YAg3Te3 [R-3]; r2SCAN+rVV10; compression modulus 43 GPa
Hg₂CdO₂(SO₄) [P1̄]; DFT-r2SCAN; compression modulus 64 GPa